{"formula": "α-cristobalite SiO2(101) slab with 4.9 single Si–OH groups per square nanometer of surface", "case": "reaction O-SiH2(NHtBu)* + N2O → O-SiH(NHtBu)(OH)* + N2 (oxidant's insertion; following O-H* + SiH2(NHtBu)2 → O-SiH2(NHtBu)* + tBuNH2; the grafted Si is bonded to one O of the surface), calculated in a cell of 1.63 square nanometers", "xc": "transition-state theory on RPBE//r2SCAN+rVV10", "remark": "not checked against measurements; a lower path may exist", "log10 of the barrier-crossing rate in s⁻¹ per vacant site from the gas phase at 100 °C and 1 Torr": -25.4, "log10 of the barrier-crossing rate in s⁻¹ per vacant site from the gas phase at 200 °C and 1 Torr": -19.3, "log10 of the barrier-crossing rate in s⁻¹ per vacant site from the gas phase at 300 °C and 1 Torr": -15.3, "log10 of the barrier-crossing rate in s⁻¹ per vacant site from the gas phase at 400 °C and 1 Torr": -12.5}
{"formula": "hydroxylated rutile SnO2(110) (4.7 terminal OH nm⁻², 4.7 bridging OH nm⁻²)", "case": "reaction O-InEt2* + H2O → O-InEt(OH)* + C2H6 (co-reactant's ligand exchange; following O-H* + InEt3 → O-InEt2* + C2H6; the grafted In is bonded to one O and one OH of the surface), cell cross-section 1.29 nm² parallel to the surface", "xc": "transition-state theory on r2SCAN+rVV10", "remark": "this method missed its lab check on barriers; a higher saddle may lie on the way; sensitive to the slab's thickness", "log10 r (r in s⁻¹ per free site), from the gas phase at 1 Torr and 100 °C": 1.0, "log10 r (r in s⁻¹ per free site), from the gas phase at 1 Torr and 200 °C": 1.2, "log10 r (r in s⁻¹ per free site), from the gas phase at 1 Torr and 300 °C": 1.4, "log10 r (r in s⁻¹ per free site), from the gas phase at 1 Torr and 400 °C": 1.5, "log k (base 10, s⁻¹) referenced to the adsorbed state, T = 100 °C": 2.3, "log k (base 10, s⁻¹) referenced to the adsorbed state, T = 200 °C": 4.6}
{"formula": "β-Si3N4 (0001) surface with NH2 and NH densities of 6.0 and 6.0 nm⁻², respectively", "case": "reaction N-SiH2(NEt2)* + NH2 → N-SiH2(NH2)* + NEt2 (ligand's substitution by a radical; following N-H* + SiH2(NEt2)2 → N-SiH2(NEt2)* + HNEt2; the grafted Si is bonded to one NH of the surface), cell cross-section 1.50 nm² parallel to the surface", "xc": "transition-state theory on HSE06-D3(BJ)//r2SCAN+rVV10", "remark": "not checked against measurements", "log10 r (r in s⁻¹ per free site), from the gas phase at 1 Torr and 100 °C": 1.0, "log10 r (r in s⁻¹ per free site), from the gas phase at 1 Torr and 200 °C": 1.2, "log10 r (r in s⁻¹ per free site), from the gas phase at 1 Torr and 300 °C": 1.3, "log10 r (r in s⁻¹ per free site), from the gas phase at 1 Torr and 400 °C": 1.4, "lg(k/s⁻¹), path start → TS, at 100 °C": 7.4, "lg(k/s⁻¹), path start → TS, at 200 °C": 8.2}
{"formula": "Si(111), with one Cl on each top Si atom", "case": "etch step F2(g) → F (on its neighbour Si) + F (on the site's own Si), with the surface's Si-Si and Si-Si (the named bond) parted, and Si-Cl formed (the first reaction of F2 near the Si-Si back bond of (*Si)2SiCl2; once the site has reacted with 1 Cl2), 1.15 nm² cell", "xc": "transition-state theory on rev-vdW-DF2//r2SCAN+rVV10", "remark": "r2SCAN+rVV10 missed its lab check on barriers; a structure isn't fully relaxed; an adsorbed atom starts beneath the surface; another bond may react more easily; includes the strain of a crowded layer", "log10 r (r in s⁻¹ per free site) from the gas phase at 1 Torr, 25 °C": -1.8, "log10 r (r in s⁻¹ per free site) from the gas phase at 1 Torr, 250 °C": 0.5, "log10 r (r in s⁻¹ per free site) from the gas phase at 1 Torr, 600 °C": 1.9, "common logarithm of the elementary-step rate constant in s⁻¹ at 25 °C, referenced to the adsorbed state": 5.6}
{"formula": "hydroxylated monoclinic HfO2(-111), with 2.3 terminal OH and 2.3 bridging OH per nm²", "case": "reaction W(CO)6 → W(CO)5* + CO (neutral ligand's displacement), 1.31 nm² cell", "xc": "transition-state theory on rev-vdW-DF2//r2SCAN+rVV10", "remark": "not checked against measurements; the barrier may be largely the molecule's release from another site", "log10 r (r in s⁻¹ per free site), from the gas phase at 1 Torr and 100 °C": -10.1, "log10 r (r in s⁻¹ per free site), from the gas phase at 1 Torr and 200 °C": -8.0, "log10 r (r in s⁻¹ per free site), from the gas phase at 1 Torr and 300 °C": -6.5, "log10 r (r in s⁻¹ per free site), from the gas phase at 1 Torr and 400 °C": -5.5}
{"formula": "clean Si0.5Ge0.5(100)-p(2×2) with buckled dimers", "case": "etch step SF6(g) → 2 F (each on 1 Si) + SF4 (on 1 Ge), where the SF4 is held only through its F, with no bond from its S to the surface (SF6 breaking its S-F bond), computational cell spanning 1.22 nm² in the surface plane", "xc": "transition-state theory on rev-vdW-DF2//r2SCAN+rVV10", "remark": "not checked against measurements; one random arrangement of the alloy", "log₁₀ of the barrier-crossing rate (s⁻¹ per free site) from the gas phase at 25 °C and 1 Torr": 3.1, "log₁₀ of the barrier-crossing rate (s⁻¹ per free site) from the gas phase at 250 °C and 1 Torr": 3.1, "log₁₀ of the barrier-crossing rate (s⁻¹ per free site) from the gas phase at 600 °C and 1 Torr": 3.4, "decadic logarithm of the barrier-crossing rate constant in s⁻¹ from the adsorbed state at 25 °C": 10.0, "decadic logarithm of the barrier-crossing rate constant in s⁻¹ from the adsorbed state at 250 °C": 11.3, "decadic logarithm of the barrier-crossing rate constant in s⁻¹ from the adsorbed state at 600 °C": 12.0}
{"formula": "otherwise H-covered Ge(001)-2×1", "case": "reaction Ge2H6(g) → GeH3* + GeH3* (dissociative adsorption; GeH3 goes to the Ge atom and GeH3 to the Sn atom) at neighbouring atoms of two dimers in one row (bare Ge and bare Sn), 2.56 nm² cell", "xc": "transition-state theory on rev-vdW-DF2//r2SCAN+rVV10", "remark": "r2SCAN+rVV10 missed its lab check on barriers; a lower path may exist", "log10 r (r in s⁻¹ per free site), from the gas phase at 1 Torr and 300 °C": -2.6, "log10 r (r in s⁻¹ per free site), from the gas phase at 1 Torr and 400 °C": -2.1, "log10 r (r in s⁻¹ per free site), from the gas phase at 1 Torr and 500 °C": -1.6, "log k (base 10, s⁻¹) referenced to the adsorbed state, T = 300 °C": 4.8, "log k (base 10, s⁻¹) referenced to the adsorbed state, T = 400 °C": 5.9, "log k (base 10, s⁻¹) referenced to the adsorbed state, T = 500 °C": 6.7}
{"formula": "hydrogen-covered Si0.75Ge0.25 (001) surface with 2×1 periodicity, apart from the reaction site", "case": "reaction Ge2H6(g) → GeH3* + GeH3* (dissociative adsorption) at the two atoms of one dimer (bare Si and bare Si), cell cross-section 2.41 nm² parallel to the surface", "xc": "transition-state theory on r2SCAN+rVV10", "remark": "this method missed its lab check on barriers; a lower path may exist; a structure isn't fully relaxed; one random arrangement of the alloy", "log10 r (r in s⁻¹ per free site), from the gas phase at 1 Torr and 400 °C": -0.5, "log10 r (r in s⁻¹ per free site), from the gas phase at 1 Torr and 600 °C": 0.2, "log10 r (r in s⁻¹ per free site), from the gas phase at 1 Torr and 800 °C": 0.7, "log10 r (r in s⁻¹ per free site), from the gas phase at 1 Torr and 1000 °C": 1.1, "log k (base 10, s⁻¹) referenced to the adsorbed state, T = 400 °C": 7.1, "log k (base 10, s⁻¹) referenced to the adsorbed state, T = 600 °C": 8.6}
{"formula": "clean (111) surface of Pt", "case": "reaction WF6 → WF5* + F* (dissociative adsorption), cell cross-section 1.07 nm² parallel to the surface", "xc": "transition-state theory on r2SCAN+rVV10", "remark": "this method missed its lab check on barriers; a higher saddle may lie on the way; its electronic state is in doubt", "log10 r (r in s⁻¹ per free site), from the gas phase at 1 Torr and 100 °C": -5.9, "log10 r (r in s⁻¹ per free site), from the gas phase at 1 Torr and 200 °C": -4.3, "log10 r (r in s⁻¹ per free site), from the gas phase at 1 Torr and 300 °C": -3.2, "log10 r (r in s⁻¹ per free site), from the gas phase at 1 Torr and 400 °C": -2.5, "log k (base 10, s⁻¹) referenced to the adsorbed state, T = 100 °C": -0.6, "log k (base 10, s⁻¹) referenced to the adsorbed state, T = 200 °C": 2.1}
{"formula": "clean Ge(111) 2×2 surface with Ge adatoms", "case": "reaction SiH2I2(g) → SiH2I* + I* (dissociative adsorption; SiH2I goes to the Ge rest atom and I to the Ge adatom) at an adatom and the nearest rest atom (bare Ge and bare Ge), cell cross-section 1.66 nm² parallel to the surface", "xc": "transition-state theory on RPBE//r2SCAN+rVV10", "remark": "r2SCAN+rVV10 missed its lab check on barriers", "log10 r (r in s⁻¹ per free site), from the gas phase at 1 Torr and 300 °C": -3.6, "log10 r (r in s⁻¹ per free site), from the gas phase at 1 Torr and 400 °C": -3.0, "log10 r (r in s⁻¹ per free site), from the gas phase at 1 Torr and 500 °C": -2.6}
{"formula": "fluorinated wurtzite ZnO(10-10), with 11.9 F per nm²", "case": "ligand transfer F* + SiF2Cl2 → Cl* + SiF3Cl, which hands Cl to a top Zn atom (originally bonded to 4 F and 1 O), 1.34 nm² cell", "xc": "transition-state theory on HSE06-D3(BJ)//r2SCAN+rVV10", "remark": "r2SCAN+rVV10 missed its lab check on barriers; the surface is metastable, as it has a lower form", "log10 r (r in s⁻¹ per free site) from the gas phase at 1 Torr, 150 °C": 0.2, "log10 r (r in s⁻¹ per free site) from the gas phase at 1 Torr, 250 °C": 0.3, "log10 r (r in s⁻¹ per free site) from the gas phase at 1 Torr, 350 °C": 0.4, "common logarithm of the elementary-step rate constant in s⁻¹ at 150 °C, referenced to the adsorbed state": 6.6, "common logarithm of the elementary-step rate constant in s⁻¹ at 250 °C, referenced to the adsorbed state": 7.6, "common logarithm of the elementary-step rate constant in s⁻¹ at 350 °C, referenced to the adsorbed state": 8.2}
{"formula": "H-covered AlN(000-1)", "case": "reaction SiH2Cl2(g) + H* → SiH2Cl* + HCl(g) (exchange with a surface group; the molecule's Cl atom bonds to the surface group's H atom, and the rest of the molecule stays on the surface) at a surface N atom, three in four outer atoms covered by H, A = 1.00 nm²", "xc": "transition-state theory on RPBE//r2SCAN+rVV10", "remark": "not checked against measurements; a higher saddle may lie on the way", "log10 of the barrier-crossing rate in s⁻¹ per vacant site from the gas phase at 1100 °C and 1 Torr": -7.8, "log10 of the barrier-crossing rate in s⁻¹ per vacant site from the gas phase at 1350 °C and 1 Torr": -6.3, "log10 of the barrier-crossing rate in s⁻¹ per vacant site from the gas phase at 1600 °C and 1 Torr": -5.1, "decadic logarithm of the unimolecular rate constant (s⁻¹) for reaction of the adsorbed complex at 1100 °C": 2.9}
{"formula": "(110) facet of CuCl", "case": "ligand transfer Cl* + BBr3 → Br* + BClBr2, which hands Br to a top Cu atom (originally bonded to 3 Cl), simulation cell with a 1.60 nm² cross-section parallel to the surface", "xc": "transition-state theory on r2SCAN+rVV10", "remark": "this method missed its lab check on barriers; the whole slab distorted, so it may not be the real surface", "log10 r (r in s⁻¹ per free site) from the gas phase at 1 Torr, 150 °C": 0.5, "log10 r (r in s⁻¹ per free site) from the gas phase at 1 Torr, 250 °C": 0.4, "log10 r (r in s⁻¹ per free site) from the gas phase at 1 Torr, 350 °C": 0.4, "common logarithm of the elementary-step rate constant in s⁻¹ at 150 °C, referenced to the adsorbed state": 5.5, "common logarithm of the elementary-step rate constant in s⁻¹ at 250 °C, referenced to the adsorbed state": 6.7, "common logarithm of the elementary-step rate constant in s⁻¹ at 350 °C, referenced to the adsorbed state": 7.4}
{"formula": "bare GaAs(110)", "case": "etch step *AsH + HCl(g) → Cl (on 1 Ga) + *AsH-H (HCl splitting its H-Cl bond; once the site has reacted with 1 HCl), 1.35 nm² cell", "xc": "transition-state theory on r2SCAN+rVV10", "remark": "not checked against measurements; a barrierless path may exist", "log₁₀ of the barrier-crossing rate (s⁻¹ per free site) from the gas phase at 250 °C and 1 Torr": 2.4, "log₁₀ of the barrier-crossing rate (s⁻¹ per free site) from the gas phase at 600 °C and 1 Torr": 2.7, "decadic logarithm of the barrier-crossing rate constant in s⁻¹ from the adsorbed state at 25 °C": -0.7, "decadic logarithm of the barrier-crossing rate constant in s⁻¹ from the adsorbed state at 250 °C": 5.3, "decadic logarithm of the barrier-crossing rate constant in s⁻¹ from the adsorbed state at 600 °C": 8.5}
{"formula": "bare InAs(110)", "case": "reaction CBr4(g) → CBr3* + Br* (dissociative adsorption; CBr3 goes to the In atom and Br to the As atom) at two bonded surface atoms (bare In and bare As), cell cross-section 1.57 nm² parallel to the surface", "xc": "transition-state theory on r2SCAN+rVV10", "remark": "this method missed its lab check on barriers; other bonds change too; the saddle may be that of another motion", "log10 r (r in s⁻¹ per free site), from the gas phase at 1 Torr and 400 °C": 3.6, "log10 r (r in s⁻¹ per free site), from the gas phase at 1 Torr and 550 °C": 3.4, "log10 r (r in s⁻¹ per free site), from the gas phase at 1 Torr and 700 °C": 3.2}
{"formula": "bixbyite In2O3(111) with a bridging hydroxyl coverage of 3.4 OH/nm²", "case": "reaction O-SnBr3* + H2O → O-SnBr2(OH)* + HBr (co-reactant's ligand exchange; following O-H* + SnBr4 → O-SnBr3* + HBr; the grafted Sn is bonded to one O and one OH of the surface), cell cross-section 1.78 nm² parallel to the surface", "xc": "transition-state theory on ωB97M-V//r2SCAN+rVV10", "remark": "r2SCAN+rVV10 missed its lab check on barriers; a higher saddle may lie on the way; a lower path may exist; the barrier may be largely the molecule's release from another site; the products lie above the transition state", "log10 r (r in s⁻¹ per free site), from the gas phase at 1 Torr and 200 °C": -1.3, "log10 r (r in s⁻¹ per free site), from the gas phase at 1 Torr and 300 °C": -0.5, "log10 r (r in s⁻¹ per free site), from the gas phase at 1 Torr and 400 °C": 0.1, "log k (base 10, s⁻¹) referenced to the adsorbed state, T = 100 °C": -4.9, "log k (base 10, s⁻¹) referenced to the adsorbed state, T = 200 °C": -0.9, "log k (base 10, s⁻¹) referenced to the adsorbed state, T = 300 °C": 1.7}